Calculated properties

With Boltzmann equation in PET-MAD, on a structure that the potential relaxed and DFT didn't, we obtain for CaGa2P2 (space group P6_3/mmc, hexagonal) (temperature: 300) a direction-averaged lattice thermal conductivity at 300 K from the phonon BTE with a machine-learning interatomic potential of 8.55 W/(m K), a lattice thermal conductivity along the most conductive direction at 300 K from the Boltzmann transport equation with a machine-learned potential of 9.11 W/(m K), a lowest directional lattice thermal conductivity at 300 K from the Boltzmann transport equation with a machine-learning interatomic potential of 7.44 W/(m K), a highest-to-lowest directional ratio of lattice thermal conductivity κl at 300 K obtained by solving the BTE with a machine learning potential (MLP) of 1.22, a Tr(κL)/3 of the isotope-pure crystal at 300 K from the phonon Boltzmann equation with an ML interatomic potential of 8.76 W/(m K) and a phonon ⟨Γ/ω⟩ at 300 K (MLIP, BTE) of 0.95 %.